* Ir2BC3 (space group Fmm2): r2SCAN meta-GGA (remark: doubtful: the cell isn't fully relaxed) DOS within ~0.4 eV of E_F 0.186 states/eV per atom
* platinum nickel silicide PtNiSi2 (space group Pm): WC DOS within ~0.4 eV of E_F 0.291 states/eV per atom
* TaVSi6C8 (space group Pm), +3% axial strain in the [100] direction: GGA-PBEsol DOS within ~0.4 eV of E_F 0.239 states/eV per atom, highest spin magnetic moment among all atomic sites 0.000 Bohr magnetons, strain-induced change in total energy 10.87 meV atom⁻¹, uniaxial tensile stress (negative in compression) 11.12 GPa
* Ta2TiSiC4 (space group P3m1), P3m1-type order, 40% pairs of dissimilar atoms: v2-sregTM DOS within ~0.4 eV of E_F 0.395 states/eV per atom
* Fe9Al2Ge (space group P-3m1): r2SCAN meta-GGA DOS within ~0.4 eV of E_F 0.435 states/eV per atom, spin polarisation of the electronic states near the Fermi level -24.88 %, arithmetic mean of the Voigt and Reuss shear moduli 70.07 GPa, Hill Young's modulus E_H 183.6 GPa, elastic tensor component C11 301.6 GPa, elastic tensor component C12 112.5 GPa
* Fe2Ga2O5 (space group P-3m1), spins alternating (11-20) planes: rVV10 DOS within ~0.4 eV of E_F 0.396 states/eV per atom, highest spin magnetic moment among all atomic sites 3.474 Bohr magnetons, energy difference E − E(FM start) 75.99 meV per Fe atom
* Sc7Ge2Te2 (space group Imm2), +1.5% uniaxial strain along [001]: GGA-PBEsol DOS within ~0.4 eV of E_F 1.010 states/eV per atom, strain-induced change in total energy 1.025 meV atom⁻¹, uniaxial tensile stress (negative in compression) 1.250 GPa
* ZrIr2SiGe (space group I4mm), -4.5% axial strain in the [001] direction: DFT-LDA DOS within ~0.4 eV of E_F 0.411 states/eV per atom
* Ta3V7FeAl (space group P3m1), on the lattice of Ta3Mn7FeAl: SOGGA DOS within ~0.4 eV of E_F 0.867 states/eV per atom
* Nb5Ir7 intermetallic (space group Pmm2), ε_biax = +3.6% in the (001) plane, all other strains zero: r2SCAN meta-GGA DOS within ~0.4 eV of E_F 0.847 states/eV per atom, strain-induced change in total energy 70.11 meV atom⁻¹, average in-plane stress (tensile positive) 17.88 GPa
* Ir4Rh4Zn4MgAl3 (space group P-42m): optPBE-vdW (remark: doubtful) DOS within ~0.4 eV of E_F 0.381 states/eV per atom
* Ir2ZnAl intermetallic (space group P4_2/mmc): GAM (remark: doubtful) DOS within ~0.4 eV of E_F 0.308 states/eV per atom